We ran DFT-r2SCAN on an O atom (bonded to 2 In and 2 Ga; 3.70 Å from the defect) at an O vacancy (charge 0; the missing O was bonded to 3 Ga; nearest metals Ga at 1.7 Å, Ga at 1.9 Å, Ga at 2.4 Å, Ga at 2.8 Å and Zn at 3.3 Å) in amorphous InGaZnO4 (cooled at 3 K/ps) (remark: such values missed their lab check; a learned potential made the glass) and found that its quadrupole coupling C_Q of ¹⁷O is 3.13 MHz and its field-gradient asymmetry η is 0.39.